formula & space group & theory & net spin moment [μB/atom] \\
\hline
Ni3FeGaGe3 & No. 26 & PBE & 0.1 \\